Computed values

Q: What does B2GP-PLYP-D3(BJ)//ωB97X-D3(BJ) give for gaseous Ru(allyl)2(CO) (name: bis(allyl)(carbonyl)ruthenium) (remark: not checked against measurements)?
A: The IE_v is 7.89 eV, the IE_ad is 7.00 eV, the VEA is 0.53 eV, the adiabatic electron affinity EA_ad is 0.93 eV and the VDE of the anion is 1.33 eV.